Formula & Case & Theory & Remark & Result \\
\hline
a free-standing (101) film of 8 cation layers cut from polar orthorhombic (Pca21) HfO2 & polar axis c, with 3 HCl taken up on each face per 36 Å² cell & one-shot HSE06 on r2SCAN+rVV10 orbitals and geometries & this method missed its lab check; it may have no barrier to the lower form; sensitive to the arrangement of H; only metastable; the k-mesh can miss a band edge & ionisation potential from the bulk valence band maximum at the positively polarised face 9.30 eV; ionisation potential from the bulk valence band maximum at the negatively polarised face 9.89 eV \\
free-standing wurtzite (P6_3mc) ZnO(0001) slab with 7 cation layers & 2×2 cell of 36 Å², terminated by 2 OH⁻ (positive face) and 2 H⁺ (negative face), with 1 Zn replaced by Be in the middle layers & r2SCAN+rVV10 & not checked against measurements; sensitive to the arrangement of H; the k-mesh can miss a band edge & ionization energy at the positive polar face 4.27 eV; ionization energy (IE) at the face with negative polarization charge 4.49 eV; χ (P⁺ surface) 3.12 eV; electron affinity (EA) on the face with negative polarisation charge 3.34 eV; theoretical E$_{gap}$ (counting any surface states) 1.14 eV \\
free-standing (-111) slab of monoclinic (P21/c) ZrO$_{2}$ with 6 cation layers & clean surfaces, 2 Sc substituting for Zr and 1 O vacancy per 44 Å² cell, dopants in the surface cation layer & one-shot HSE06 on r2SCAN+rVV10 orbitals and geometries & not checked against measurements; the k-mesh can miss a band edge & depth of the valence band maximum below the vacuum level of the face near the dopants 6.87 eV; ionization energy at the surface far from the dopants 7.60 eV; electron affinity (EA) at the face closest to the dopants 1.78 eV; electron affinity (E$_{vac}$ − E$_{C}$), far face 2.50 eV; theoretical E$_{gap}$ (counting any surface states) 5.09 eV \\
free-standing (111) slab of polar orthorhombic (Pca21) Hf$_{0.5}$Zr$_{0.5}$O$_{2}$ with 10 cation layers & polarization along c, alternating Hf and Zr planes, 1 F⁻ adsorbed on the positive surface and as many O replaced by F on the negative surface per 45 Å² cell & r2SCAN+rVV10 & not checked against measurements; the k-mesh can miss a band edge & ionization energy at the positive polar face 7.37 eV; ionization energy (IE) at the face with negative polarization charge 6.53 eV; χ (P⁺ surface) 3.46 eV; electron affinity (EA) on the face with negative polarisation charge 2.63 eV; theoretical E$_{gap}$ (counting any surface states) 3.90 eV \\
free-standing (11-20) film of 8 cation layers cut from hexagonal (P-3m1) La$_{2}$O$_{3}$ & top and bottom surfaces each with 2 HF added per 41 Å², Miller indices of the 3.9 × 3.9 × 6.1 Å cell & HSE06 on r2SCAN+rVV10 geometries & this method missed its lab check; sensitive to the arrangement of H; the k-mesh can miss a band edge & bulk-referenced ionization potential (average of the two surfaces) 5.78 eV \\
free-standing (111) slab of monoclinic (P21/c) Hf$_{0.5}$Zr$_{0.5}$O$_{2}$ with 6 cation layers & planes alternating Hf and Zr, unpassivated, 2 Gd substituting Hf plus 1 O vacancy per 49 Å² surface cell, dopants mid-film & r2SCAN+rVV10 & not checked against measurements; the k-mesh can miss a band edge; 4f levels left out & ionisation energy I measured to the upper of the slab's two vacuum levels 7.12 eV; lower of the two faces' vacuum levels minus the valence band edge energy 6.89 eV; electron affinity referenced to the higher of the slab's two vacuum levels 3.09 eV; electron affinity of the surface with the lower vacuum level 2.86 eV; theoretical E$_{gap}$ (counting any surface states) 4.03 eV \\
slab model of the tetragonal Hf$_{0.5}$Zr$_{0.5}$O$_{2}$ (101) surface (P42/nmc, free-standing, 6 cation layers) & indexed on a 3.6 × 3.6 × 5.2 Å cell, Hf and Zr in alternate planes, bare, doped with 1 Ta for Hf and 1 N for O per 45 Å² cell, dopants in the middle layers & r2SCAN+rVV10 & not checked against measurements; the doped film is only metastable; the k-mesh can miss a band edge & ionization energy averaged over both surfaces 7.13 eV; electron affinity referenced to the mean vacuum level of the two surfaces 3.00 eV; theoretical E$_{gap}$ (counting any surface states) 4.14 eV \\
a free-standing (110) film of 6 cation layers cut from rutile (P42/mnm) GeO2 & 2×1 cell, bare, doped with 2 La for Ge and 1 O vacancy per 36 Å² cell, dopants in the second cation layer & one-shot HSE06 on r2SCAN+rVV10 orbitals and geometries & not checked against measurements; the k-mesh can miss a band edge & depth of the valence band maximum below the vacuum level of the face near the dopants 7.49 eV; ionization energy at the surface far from the dopants 9.07 eV; electron affinity (EA) at the face closest to the dopants 4.52 eV; electron affinity (E$_{vac}$ − E$_{C}$), far face 6.10 eV; theoretical E$_{gap}$ (counting any surface states) 2.97 eV \\
a free-standing (111) film of 6 cation layers cut from cubic (fluorite, Fm-3m) CeO2 & 1×2 cell, bare, doped with 2 Gd for Ce and 1 O vacancy per 102 Å² cell, dopants in the middle layers & one-shot HSE06 on r2SCAN+rVV10 orbitals and geometries & not checked against measurements; the k-mesh can miss a band edge; 4f levels left out & ionisation energy I measured to the upper of the slab's two vacuum levels 7.17 eV; lower of the two faces' vacuum levels minus the valence band edge energy 7.06 eV \\
slab model of the tetragonal ZrO$_{2}$ (101) surface (P42/nmc, free-standing, 6 cation layers) & Miller indices based on a 3.6 × 3.6 × 5.2 Å unit cell, unpassivated, 2 Sm_Zr + 1 V_O per 45 Å² cell, Sm in the first subsurface cation layer & one-shot HSE06 on r2SCAN+rVV10 orbitals and geometries & not checked against measurements; the k-mesh can miss a band edge; 4f levels left out & depth of the valence band maximum below the vacuum level of the face near the dopants 6.75 eV; ionization energy at the surface far from the dopants 7.89 eV; electron affinity (EA) at the face closest to the dopants 1.55 eV; electron affinity (E$_{vac}$ − E$_{C}$), far face 2.69 eV; theoretical E$_{gap}$ (counting any surface states) 5.20 eV \\
a free-standing (210) film of 4 cation layers cut from brookite (Pbca) TiO2 & indexed on a 9.2 × 5.4 × 5.1 Å cell, with 4 H2O taken up on each face per 73 Å² cell & one-shot HSE06 on r2SCAN+rVV10 orbitals and geometries & not checked against measurements; sensitive to the arrangement of H; the k-mesh can miss a band edge & ionisation energy I measured to the upper of the slab's two vacuum levels 8.08 eV; lower of the two faces' vacuum levels minus the valence band edge energy 7.70 eV \\
freestanding rutile-type SnO$_{2}$ (P42/mnm) nanosheet with (101) faces and a thickness of 3 cation layers & clean surface & one-shot HSE06 on r2SCAN+rVV10 orbitals and geometries & not checked against measurements; the k-mesh can miss a band edge & ionization energy averaged over both surfaces 8.34 eV; electron affinity referenced to the mean vacuum level of the two surfaces 6.05 eV; theoretical E$_{gap}$ (counting any surface states) 2.30 eV \\
free-standing (100) slab of polar orthorhombic (Pca21) HfO$_{2}$ with 6 cation layers & polar axis along c, 1×2 supercell, clean surfaces, 1 Ca substituting for Hf in the outermost cation layer, 1 O vacancy, both per 51 Å² supercell & r2SCAN+rVV10 & not checked against measurements; the doped film is only metastable; the k-mesh can miss a band edge & depth of the valence band maximum below the vacuum level of the face near the dopants 6.78 eV; ionization energy at the surface far from the dopants 7.67 eV; electron affinity (EA) at the face closest to the dopants 2.57 eV; electron affinity (E$_{vac}$ − E$_{C}$), far face 3.47 eV; theoretical E$_{gap}$ (counting any surface states) 4.20 eV \\
free-standing (-111) slab of monoclinic (P21/c) HfO$_{2}$ with 6 cation layers & 2×1 surface cell, unpassivated surfaces, 2 La_Hf and 1 V_O per 87 Å² supercell, dopants in the central layers of the slab & r2SCAN+rVV10 & not checked against measurements; the k-mesh can miss a band edge & ionisation energy I measured to the upper of the slab's two vacuum levels 6.86 eV; lower of the two faces' vacuum levels minus the valence band edge energy 6.45 eV; electron affinity referenced to the higher of the slab's two vacuum levels 2.92 eV; electron affinity of the surface with the lower vacuum level 2.51 eV; theoretical E$_{gap}$ (counting any surface states) 3.94 eV \\
free-standing (001) slab of monoclinic (P21/c) ZrO$_{2}$ with 6 cation layers & 2×1 cell, bare, 1 Be and 1 V_O per 54 Å² cell with Be substituted for Zr, dopants in the outermost cation layer & one-shot HSE06 on r2SCAN+rVV10 orbitals and geometries & not checked against measurements; the k-mesh can miss a band edge & depth of the valence band maximum below the vacuum level of the face near the dopants 8.53 eV; ionization energy at the surface far from the dopants 8.82 eV; electron affinity (EA) at the face closest to the dopants 3.05 eV; electron affinity (E$_{vac}$ − E$_{C}$), far face 3.34 eV; theoretical E$_{gap}$ (counting any surface states) 5.48 eV \\
unsupported (111) thin film of fluorite-structured CeO$_{2}$ (Fm-3m) with 5 cation layers & with 3 adsorbed HCl per face in a 51 Å² surface unit cell & r2SCAN+rVV10 & not checked against measurements; sensitive to the arrangement of H; the k-mesh can miss a band edge & ionization energy averaged over both surfaces 7.73 eV; electron affinity referenced to the mean vacuum level of the two surfaces 6.22 eV; theoretical E$_{gap}$ (counting any surface states) 1.51 eV \\